formula, symmetry, case, functional, "nearest-neighbour O–Ge distance, charge state 0 [Å]", "Δr(O) from the lattice site, q = 0 [Å]", "nearest-neighbour O–Ge distance, charge state -2 [Å]", "Δr(O) from the lattice site, q = -2 [Å]"
cristobalite-like GeSe2, I-42d, substitutional oxygen impurity at the selenium site (O_Se), HSE06 hybrid DFT, 1.79, 0.75, 1.79, 0.72